Simulation summary

When the (11-20) surface of SnSi₃ (P3m1, no. 156) (8.1 Å thick hydrogen-passivated film) is calculated with HSE06, the calculated electronic band gap is 2.16 eV.